## Ag3V2O8 (P-1)
DFT-HSE06 results
remark: without scattering by spins, k-mesh untested
lattice thermal conductivity along the a axis at 300 K from the Boltzmann transport equation with HSE06: 4.86 W/(m K)
κ_lat along the b axis at 300 K from the phonon Boltzmann equation in HSE06: 6.13 W/(m K)
HSE06 κph(300 K) along the crystallographic c axis from the Peierls–Boltzmann equation: 3.12 W/(m K)
average isotopically pure lattice thermal conductivity at 300 K (BTE, HSE06): 4.57 W/(m K)
BTE-calculated κ_latt in the direction of easiest heat flow at 300 K (DFT-HSE06): 6.55 W/(m K)

## CuPt-ordered In0.5Ga0.5P (R3m)
DFT-HSE06 results
lattice thermal conductivity along the a axis at 300 K from the Boltzmann transport equation with HSE06: 50.86 W/(m K)
κ_lat along the b axis at 300 K from the phonon Boltzmann equation in HSE06: 50.86 W/(m K)
HSE06 κph(300 K) along the crystallographic c axis from the Peierls–Boltzmann equation: 47.66 W/(m K)
MFP below which phonons contribute 50% of κ_lat at 300 K (HSE06, BTE): 407.5 nm
average isotopically pure lattice thermal conductivity at 300 K (BTE, HSE06): 51.22 W/(m K)
fraction of the scattering of heat-carrying phonons arising from four-phonon (4ph) processes in an HSE06 Boltzmann transport calculation at 300 K: 19.9 %